DFT results

TiNbSi4 in Amm2
functional: DFT-PBE
D(E) averaged from about 0.2 eV below to about 0.2 eV above EF: 0.407 states/eV per atom

Al4CuRu in No. 97, (100) slab, 11.9 Å film
functional: rev-vdW-DF2
D(E) averaged from about 0.2 eV below to about 0.2 eV above EF: 0.462 states/eV per atom

SiTi, (010) film, about 8 Å thick, with Zr for the outermost Ti
functional: DFT-PBEsol
D(E) averaged from about 0.2 eV below to about 0.2 eV above EF: 0.644 states/eV per atom

Si4TaTi in No. 22, (110) slab, 8.3 Å film
functional: DFT-PBEsol
D(E) averaged from about 0.2 eV below to about 0.2 eV above EF: 0.547 states/eV per atom

ZrMoSe4 in Cm
functional: PBE+D3(BJ)
D(E) averaged from about 0.2 eV below to about 0.2 eV above EF: 0.570 states/eV per atom

NaTl-type CdLi, (111) slab, 7.6 Å film
functional: LDA (VWN)
D(E) averaged from about 0.2 eV below to about 0.2 eV above EF: 0.424 states/eV per atom

hR3-CaSi2, (10-11) slab, 12.9 Å film
functional: revPBE
D(E) averaged from about 0.2 eV below to about 0.2 eV above EF: 0.426 states/eV per atom

CuIn2 in No. 12
functional: DFT-PBE
D(E) averaged from about 0.2 eV below to about 0.2 eV above EF: 0.355 states/eV per atom
average Fermi velocity: 10.81 10⁵ m/s

Au3Pt in No. 12, (010) slab, 8.5 Å film
functional: DFT-PBE
D(E) averaged from about 0.2 eV below to about 0.2 eV above EF: 0.467 states/eV per atom

TiW in No. 65
functional: r²SCAN+rVV10
D(E) averaged from about 0.2 eV below to about 0.2 eV above EF: 1.272 states/eV per atom
average Fermi velocity: 4.264 10⁵ m/s

Fe in No. 225, (110) slab, 10.8 Å film
functional: r²SCAN+rVV10
remark: doubtful
D(E) averaged from about 0.2 eV below to about 0.2 eV above EF: 1.673 states/eV per atom

ZrCuSiP in P4/nmm, (100) surface, 7.1 Å film
functional: WC
D(E) averaged from about 0.2 eV below to about 0.2 eV above EF: 0.478 states/eV per atom

AgInSe2 in No. 129, (100) slab, 5.9 Å film
functional: DFT-PBEsol
D(E) averaged from about 0.2 eV below to about 0.2 eV above EF: 0.593 states/eV per atom

α-ThSi2-type LaSi2 in No. 141, (100) slab, 8.5 Å film
functional: DFT-PBEsol
remark: doubtful
D(E) averaged from about 0.2 eV below to about 0.2 eV above EF: 0.660 states/eV per atom

Ni2Pd in No. 71, (100) slab, 6.6 Å film
functional: BLYP
D(E) averaged from about 0.2 eV below to about 0.2 eV above EF: 1.868 states/eV per atom
spin polarization P close to the Fermi level: -77.96 %
maximum local spin moment: 0.854 μB

Al2CaSi2 in No. 164
functional: DFT-PBE
D(E) averaged from about 0.2 eV below to about 0.2 eV above EF: 0.131 states/eV per atom